BaMg2AuSi (space group I4mm); r2SCAN; electronic density of states near the Fermi level (within about 0.2 eV) 0.380 states/eV per atom